{"formula": "α-cristobalite SiO2(101) with 4.9 single silanols per nm²", "case": "reaction O-H* + Sn(iPr)(NMe2)3 → O-Sn(iPr)(NMe2)2* + HNMe2 (first ligand exchange), 1.63 nm² cell", "xc": "RPBE//r²SCAN+rVV10", "remark": "not checked against measurements", "reactant Ead (negative for exothermic adsorption) [eV]": 0.14, "reaction energy ΔE at the best site sampled, with reactants and products at infinite separation [eV]": -0.49}